Computed values

* methylated amorphous SiO2 (a model of SiOCH), with 2.8 Si-CH3 and 1.4 OH per nm², reaction CoCp(CO)2 → Co(C5H5)(CO)* + CO (CoCp(CO)2 = dicarbonyl(cyclopentadienyl)cobalt) at a full inhibitor layer of acetic acid (bound by AcOH + OH* → C2H3O2* + H2O; 0.7 per nm²), 1.45 nm² cell, gas at 10 Pa: transition-state theory on optB88-vdW//r2SCAN+rVV10 (remark: not checked against measurements; one patch of a glass that a learned potential made; the slab may have a lower form; with estimated vibrations) Arrhenius activation energy of the reaction from the adsorbed state (250 °C) 2.14 eV, log10 of the rate constant of the reaction from the adsorbed state in s⁻¹ (250 °C) -8.1, log10 of the reverse rate constant in s⁻¹ (250 °C) 11.0, log10 of the rate constant of desorption of the gaseous product in s⁻¹ (250 °C) 12.2, log10 of the reaction probability per collision (250 °C) -17.4
* amorphous HfO2 with 6.7 OH per nm², carrying the product of Mo(CO)6 → Mo(CO)5* + CO, reaction Mo(CO)5* + H2 → Mo(CO)4(H2)* + CO, 1.19 nm² cell: ωB97M-V//r2SCAN+rVV10 (remark: not checked against measurements; one patch of a glass that a learned potential made) reaction energy (from the separated reactants to the adsorbed products) 0.40 eV, reaction energy (from the separated reactants to the separated products) 0.78 eV, desorption energy of the gaseous product 0.39 eV
* bare TiN(100), hydridodimethylaluminium adsorbed on a full inhibitor layer of aniline (bound by aniline → C6H6N* + ½ H2; 4.5 per nm²), less one molecule per cell,, 1.78 nm² cell, gas at 10 Pa: transition-state theory on r2SCAN+rVV10 (remark: not checked against measurements; with estimated vibrations) log10 of the equilibrium fractional coverage by the intact molecule, ignoring reactions (250 °C) 0.0
* bare W(110), reaction [C2H5O]* + MoF6 → F* + [C2H5O]MoF5 at a full inhibitor layer of ethanol (bound by EtOH → C2H5O* + ½ H2; 6.7 per nm²), 1.48 nm² cell, gas at 10 Pa: transition-state theory on rev-vdW-DF2//r2SCAN+rVV10 (remark: not checked against measurements; from a constrained structure, not a true saddle; the adsorbed precursor is ionized, so this holds only at about one per cell; the top may be a constrained point on the way into the layer; with estimated vibrations) log10 of the net rate per site in s⁻¹, ignoring competing reactions (250 °C) -4.0, log10 of the net rate per site in s⁻¹, ignoring competing reactions (400 °C) -1.0, log10 of the net rate per site in s⁻¹, ignoring competing reactions (550 °C) -0.5